Calculated properties

Within r2SCAN+SOC, B1 C3 Y2 [Imm2] is found to have a DOS near EF (about ±0.4 eV) of 0.242 states/eV per atom.
Within r²SCAN, Ta4Zr [P-1] is found to have a DOS near EF (about ±0.4 eV) of 1.296 states/eV per atom and a frequency of the highest optical mode at Γ in the computed cell of 172.5 cm-1.
Within GGA-PBEsol, As3 B4 In3 P4 [R3m] is found to have a DOS near EF (about ±0.4 eV) of 0.285 states/eV per atom.
ordered CdSn2Se2.5Te0.5 [P3m1] was studied in r²SCAN, where its DOS near EF (about ±0.4 eV) equals 0.072 states/eV per atom.
the Mn-Al compound MnAl4 [Im-3m] (keeping the MnGa4 lattice) was studied in TPSS, where its DOS near EF (about ±0.4 eV) equals 0.458 states/eV per atom and its maximum local spin moment equals 1.048 μB.
the titanium ruthenium silicide Ti2RuSi2 [C2/m] was studied in r²SCAN (remark: doubtful: the average over energy may be far from the value at the Fermi level itself, and can even change the other way), where its DOS near EF (about ±0.4 eV) equals 0.664 states/eV per atom.
Within rVV10, Au2P2Se3S [P1] is found to have a DOS near EF (about ±0.4 eV) of 0.271 states/eV per atom, a frequency of the highest optical mode at Γ in the computed cell of 446.6 cm-1 and a mixing energy relative to AuPS2 and AuPSe2 in the Cm structure of 11.95 meV per atom.
ordered Hf1.5Ti1.5In [C222] was studied in GGA-PBEsol (remark: doubtful: the average over energy may be far from the value at the Fermi level itself, and can even change the other way), where its DOS near EF (about ±0.4 eV) equals 0.998 states/eV per atom.